Calculations on Na3Bi3O8 [Pm] with DFT-r2SCAN yield a crystal density of 6.89 g cm⁻³, an energy relative to competing phases of 23 meV atom⁻¹ and a cohesive energy of 3.67 eV atom⁻¹. With r²SCAN+rVV10, we obtain for ordered PdI2.5Br0.5 [No. 2] a crystal density of 6.24 g cm⁻³, an energy relative to competing phases of 19 meV atom⁻¹, a cohesive energy of 2.42 eV atom⁻¹ and a total DOS at the Fermi energy of 0.17 per eV per atom. Calculations on Rb2IrF6 [P-3m1] with DFT-PBE yield a crystal density of 4.97 g cm⁻³, an energy relative to competing phases of -84 meV atom⁻¹, a cohesive energy of 3.95 eV atom⁻¹ and a total DOS at the Fermi energy of 1.29 per eV per atom. Calculations on NaOH [Amm2] with r²SCAN+rVV10 yield a crystal density of 2.37 g cm⁻³, an energy relative to competing phases of 40 meV atom⁻¹ and a cohesive energy of 3.54 eV atom⁻¹. In the lab, NaOH (Cmcm) shows a density of 2.03 g/cm³ and a cohesive energy of 3.4539 eV per atom (enthalpy of atomisation at 298.15 K).